Computed values

Hf2Zr4CN5 (C2/m) by WC (remark: doubtful: it includes the strain energy of another functional's geometry) => energy of mixing from Hf6CN5 and Zr6CN5 in the C2/m structure -7.093 meV/atom